Q: What does AM05 give for Bi2FeScO6 (P4/mmm)?
A: The magnetic moment is 0.19 μ_B/atom.

Task: estimate the WC result for PdNi2 (P-3m1).
Answer: volume per atom 12.1 A^3/atom

Q: What does DFT-PBEsol give for HfZrSr2O6 (C2/m)?
A: The conduction-band effective mass is 0.60 m_e.

Task: estimate the rev-vdW-DF2 result for CdI2-type VTe2 (AFM, alternating (0001) planes).
Answer: N(E) within ~0.4 eV of EF 0.862 states/eV per atom, max. atomic spin moment ms 0.797 μB and energy relative to the solution obtained from ferromagnetic initial spins 1.88 meV per V atom

Q: What does DFT-PBEsol give for Fe4Pd3Pt (I4/mmm) (AFM, alternating (100) planes)?
A: The magnetic moment is 0.00 μ_B/atom.

Q: What does DFT (r2SCAN) give for SnCdAg2S2Se2 (Aem2)?
A: The volume per atom is 26.5 A^3/atom.

Q: What does PBEsol+DMFT give for CoCa2PO6 (Fm-3m)?
A: The largest long-lived d-shell local moment in the paramagnetic state is 3.683 μB and the largest instantaneous d-electron local moment is 3.719 μB.

Q: What does DFT (r2SCAN) give for Bi2AgF8 (C2/m) (15 GPa)?
A: The d_max from F to its first coordination shell is 2.758 Å and the relative change in volume ΔV/V0 is -14.06 %.